Computed values

When NaAgHgO2 [I4mm] is calculated with r2SCAN+rVV10, the formation energy is -0.7 eV per atom.
When the chromium manganese cobalt phosphide Cr<sub>2</sub>MnCoP<sub>2</sub> [P2<sub>1</sub>/m, no. 11] is calculated with r²SCAN, the formation energy is -0.6 eV per atom.
We ran r²SCAN on intermetallic Mn<sub>2</sub>HfSn [Fm-3m, no. 225] and found that its volume is 17 Å³ per atom.
When Gd3SbO3 [C2/m] is calculated with GGA-PBE, the density is 7.76 g/cm³, the energy above competing phases is 3 meV/atom and the cohesive energy is 6.11 eV/atom.
We ran r²SCAN on the lithium manganese copper phosphide Li<sub>5</sub>Mn<sub>2</sub>CuP<sub>4</sub> [I-4, no. 82] and found that its volume is 16 Å³ per atom.
We ran r2SCAN+rVV10 on K2TeI6 [R-3] and found that its density is 4.27 g/cm³, its energy above competing phases is 16 meV/atom and its cohesive energy is 2.29 eV/atom.
We ran r²SCAN on Cs<sub>3</sub>Na(CN)<sub>2</sub> [P-3m1, no. 164] and found that its computed band gap is 0.3 eV.
We ran r2SCAN+U on TiOF2 [P6mm] and found that its net magnetic moment is 0.0 μB per atom.
We ran r2SCAN+U on the manganese iron ruthenium oxide Mn<sub>2</sub>FeRuO<sub>6</sub> [R3, no. 146] and found that its density is 5.61 g/cm³ and its energy above competing phases is 25 meV/atom.
We ran r2SCAN+rVV10 on KRe3O2N4 [Amm2] and found that its computed band gap is 0.7 eV.
We ran r2SCAN+rVV10 on GdTeCl [Pmmn, no. 59] and found that its formation energy is -2.1 eV per atom.
We ran r²SCAN on CsTeF<sub>7</sub> [R3, no. 146] and found that its volume is 17 Å³ per atom.